formula  space group  system  method  remark  result
Cl-precovered (4.8 atoms/nm²) Si termination of tetragonal WSi$_2$(112) with one F adatom added  -  1.24 nm² of surface per periodic cell  r2SCAN+rVV10//rev-vdW-DF2  the same calculation in rev-vdW-DF2 missed its lab check on clean surfaces; the surface itself rearranges; the layer rearranges into a higher form than its reference, and a lower one may exist  adsorption energy (negative if bound) -4.88 eV; change in adsorption energy from the clean surface (positive if weaker) 0.73 eV
otherwise hydrogen-terminated diamond(111)  -  reaction BH3(g) → BH2* + H* (dissociative adsorption) at two neighbouring top atoms (bare C and bare C), cell cross-section 0.88 nm² parallel to the surface  HSE06-D3(BJ)//r2SCAN+rVV10  not checked against measurements; a structure isn't fully relaxed; its electronic state is in doubt  reaction energy (from the separated reactants to the product) -4.01 eV
h-BN  P63/mmc  Si on B's site next to a vacancy of B, at the measured lattice, charge -1, spin 1/2, about C1 symmetry, nucleus: N with 2 B at 1.42 to 1.58 Å and 1 Si at 1.64 Å, part of the defect, 2.81 Å from the atom with the most spin  DFT-HSE06  -  principal ¹⁴N hyperfine value (smallest in size) 0.38 MHz; principal ¹⁴N hyperfine value (middle in size) -1.03 MHz; principal ¹⁴N hyperfine value (largest in size) -1.13 MHz; core-polarization part of the isotropic ¹⁴N hyperfine coupling -0.26 MHz
conversion of SiHF$_3$ and HOCl to HCl and SiF$_3$(OH) in an aqueous medium  -  1 mol dm⁻³ in pure water, undissociated forms, no explicit solvent  ωB97M-V/SMD//B3LYP-D4  checked against only a few measurements  Gibbs energy of reaction at 25 °C -357.6 kJ/mol; electronic energy of reaction -363.5 kJ/mol
wurtzite AlN  P6$_3$mc  Ta$_{Al}$ defect, charge 0, spin 1, about C3v symmetry, nucleus: Ta with 5 N at 2.04 to 2.65 Å, part of the defect and with the most spin  DD-PBE0 on HSE06 geometries  transition-metal guests' couplings missed their lab check; much of the isotropic part may be the PAW potential's error; the PAW potential made test molecules' isotropic parts too large; the orbital term is left out, and may be large; the isotropic part lacks core polarization  isotropic ¹⁸¹Ta hyperfine coupling a -393 MHz
pristine CoSi$_2$(111) slab with Si-Co-Si trilayer termination after Br adsorption at 3.6 per nm²  -  reaction 1/2 Br2(g) → Br(surface), simulation cell with a 1.10 nm² cross-section parallel to the surface  RPBE//r2SCAN+rVV10  not checked against measurements  mean reaction energy (from zero up to this coverage) -1.18 eV; mean reaction energy (from 0.9 per nm² up to this coverage) -1.17 eV
monoclinic HfO2  P21/c  C on O's site next to La on Hf's site, charge -1, on the O site with 4 Hf at 2.14 to 2.25 Å  DFT-r2SCAN  such values missed their lab check  initial-state O 1s binding-energy shift from the perfect crystal (one atom 3.2 Å from the defect's centre) -0.67 eV; initial-state O 1s binding-energy shift from the perfect crystal (one atom 3.3 Å from the defect's centre, the lower in value of 2 sorts there) -0.32 eV; initial-state O 1s binding-energy shift from the perfect crystal (one atom 3.3 Å from the defect's centre, the higher in value of 2 sorts there) -0.16 eV; initial-state O 1s binding-energy shift from the perfect crystal (one atom 3.5 Å from the defect's centre) -0.41 eV; initial-state O 1s binding-energy shift from the perfect crystal (one atom 3.6 Å from the defect's centre) -0.50 eV
amorphous gallium-zinc oxide (2:1 Ga:Zn)  -  Zn atom (bonded to 4 O at 1.93 to 2.03 Å), defect-free, melt-quenched sample 4  LAK on r2SCAN geometries  such values missed their lab check; a learned potential made the glass  quadrupole coupling C_Q of ⁶⁷Zn -14.7 MHz